First-principles data

crystal	space group	case	method	result
MgSiSe3	Cm, no. 8	under 1.5 GPa pressure	DFT (r2SCAN)	calculated E_gap 1.10 eV
VFeP2S6	C2, no. 5	under 3 GPa pressure	rVV10	largest atomic spin magnetic moment 2.875 μB
CaAg2ZrTe4	Cmm2	-	SevenNet-l3i5 (machine-learned potential)	formation energy from the elements -0.74 eV atom⁻¹
TaW2	Fmmm, no. 69	uniaxial strain ε = -2.4% along [001]	MACE-MPA-0 (machine-learned potential)	atomic volume 16.6 Å3/atom